Calculated properties

tetragonal V2Co (I4/mcm), at the lattice parameters of Ta2Co by HSE06 → theoretical bandgap energy 0.00 eV
orthorhombic MgP2 (Pna2_1) by r2SCAN+D3(BJ)-ATM → theoretical bandgap energy 1.54 eV